Simulation summary

Ba3Pd7In2 in C2/m, (100) surface, 9.4 Å film by r²SCAN => average DOS within approximately ±0.2 eV of the Fermi level 0.454 states/eV per atom
SrPtAs in P-6m2, (11-20) surface, 6.4 Å film by r²SCAN => average DOS within approximately ±0.2 eV of the Fermi level 0.867 states/eV per atom
SrIrNiSb2, thin film exposing the (100) face, ≈11-Å-thick layer with the outermost Ir substituted by Ru, indices in the ordered crystal's lattice basis by r²SCAN => average DOS within approximately ±0.2 eV of the Fermi level 0.674 states/eV per atom
Zr2IrP in P21/m, (001) surface, 14.1 Å film by r2SCAN+SOC => average DOS within approximately ±0.2 eV of the Fermi level 0.588 states/eV per atom
Pd8AgGa2 in C2/m, No. 12, (110) surface, t_film = 11.4 Å by HSE => average DOS within approximately ±0.2 eV of the Fermi level 0.265 states/eV per atom
Nb4Sn3 in I4/mmm, No. 139, (101) surface, t_film = 10.6 Å by mBEEF => average DOS within approximately ±0.2 eV of the Fermi level 0.702 states/eV per atom
CaY2Ru in P4/mmm, (110) surface, 9.6 Å film by rev-vdW-DF2 => average DOS within approximately ±0.2 eV of the Fermi level 0.998 states/eV per atom
La2ZnIn in P4/mmm, No. 123, (110) surface, t_film = 10.6 Å by HSE12 (remark: doubtful: the cells may differ in a second way, such as a distortion that only some of them made, so their differences needn't come from the stated change) => average DOS within approximately ±0.2 eV of the Fermi level 0.553 states/eV per atom
Pd2B in Pnnm, No. 58, (110) surface, t_film = 10.4 Å by vdW-DF => average DOS within approximately ±0.2 eV of the Fermi level 0.291 states/eV per atom
BaCaSb in P4/nmm, No. 129, (100) surface, t_film = 12.3 Å by vdW-DF3-opt1 => average DOS within approximately ±0.2 eV of the Fermi level 1.254 states/eV per atom
HoIn3 in Pm-3m, No. 221, (111) surface, t_film = 5.3 Å by LDA (VWN) => average DOS within approximately ±0.2 eV of the Fermi level 4.758 states/eV per atom, spin polarisation near the Fermi level -88.04 %, maximum local spin moment 3.473 μB
MgAuSb in F-43m, No. 216 by r²SCAN => average DOS within approximately ±0.2 eV of the Fermi level 0.139 states/eV per atom
Ru5Co3 in P3m1, No. 156, (11-20) surface, t_film = 6.6 Å by HSE (remark: doubtful: the cells may be in different spin or electronic states, so their differences needn't come from the stated change) => average DOS within approximately ±0.2 eV of the Fermi level 0.487 states/eV per atom, spin polarisation near the Fermi level -15.45 %, maximum local spin moment 2.213 μB
Nb3Au in P4/mmm, No. 123, (110) surface, t_film = 9.5 Å by v2-sregTM (remark: doubtful) => average DOS within approximately ±0.2 eV of the Fermi level 1.036 states/eV per atom
δ-Pd2Al3, (10-10) surface, t_film = 18.2 Å by v2-sregTM => average DOS within approximately ±0.2 eV of the Fermi level 0.293 states/eV per atom
CoCuAl3 in R3m, No. 160, (11-20) surface, t_film = 8.2 Å by HSE => average DOS within approximately ±0.2 eV of the Fermi level 0.258 states/eV per atom, spin polarisation near the Fermi level 10.25 %, maximum local spin moment 1.887 μB
GeSiCSn in Pmm2, No. 25, (010) surface, t_film = 13.2 Å by HSE => average DOS within approximately ±0.2 eV of the Fermi level 0.172 states/eV per atom
Hf5Ru4Ni in P4/mmm, No. 123, (101) surface, t_film = 12.5 Å by r2SCAN+rVV10 (remark: doubtful: the cells may differ in a second way, such as a distortion that only some of them made, so their differences needn't come from the stated change) => average DOS within approximately ±0.2 eV of the Fermi level 0.544 states/eV per atom
IrAl3 in P63/mmc, No. 194, (0001) surface, t_film = 3.9 Å by rMS-RPBEl => average DOS within approximately ±0.2 eV of the Fermi level 1.499 states/eV per atom
MgTi2Ir2, thin film exposing the (101) face, ≈11-Å-thick layer with the outermost Ir substituted by Rh, indices in the ordered crystal's lattice basis by optB88-vdW => average DOS within approximately ±0.2 eV of the Fermi level 0.758 states/eV per atom
Cr8Rh in I4/mmm, No. 139, (101) surface, t_film = 5.4 Å by HSE => average DOS within approximately ±0.2 eV of the Fermi level 0.618 states/eV per atom
Pd2Au4In3 in C2/c, No. 15, (001) surface, t_film = 10.2 Å by HSE => average DOS within approximately ±0.2 eV of the Fermi level 0.234 states/eV per atom
NbNi2Al in P4/mmm, No. 123 by r²SCAN => average DOS within approximately ±0.2 eV of the Fermi level 0.674 states/eV per atom, average electron speed at the Fermi level 4.305 10⁵ m/s
Sc6Cu5Zn in Cmmm, No. 65, (010) surface, t_film = 20.5 Å by r2SCAN+D3(BJ) => average DOS within approximately ±0.2 eV of the Fermi level 0.684 states/eV per atom
Cu3In2 in P-3m1, No. 164 by HSE => average DOS within approximately ±0.2 eV of the Fermi level 0.201 states/eV per atom
Mg5TiIr6 in Immm, No. 71, (001) surface, t_film = 19.5 Å by GGA-PBEsol => average DOS within approximately ±0.2 eV of the Fermi level 0.527 states/eV per atom
PtNiZn3 in C2/c, (010) surface, 13.6 Å film by HSE12 => average DOS within approximately ±0.2 eV of the Fermi level 0.221 states/eV per atom
La2AuGe in P4/mmm, (110) surface, 7.7 Å film by BEEF-vdW => average DOS within approximately ±0.2 eV of the Fermi level 0.854 states/eV per atom
In4HgTe3 in P2/c, No. 13, (010) surface, t_film = 8.7 Å by HSE => average DOS within approximately ±0.2 eV of the Fermi level 0.281 states/eV per atom
SrIrIn2Ga2 in Pmma, No. 51, (001) surface, t_film = 21.8 Å by GGA-PBEsol => average DOS within approximately ±0.2 eV of the Fermi level 0.388 states/eV per atom
NiAu2In, (100) film, about 8 Å thick ({110} on the underlying tetragonal axes), with Al for the outermost In by vdW-DF-C09 (remark: doubtful) => average DOS within approximately ±0.2 eV of the Fermi level 0.472 states/eV per atom
Pt3Au in Pmmm, (110) surface, 6.9 Å film by WC (remark: doubtful) => average DOS within approximately ±0.2 eV of the Fermi level 1.547 states/eV per atom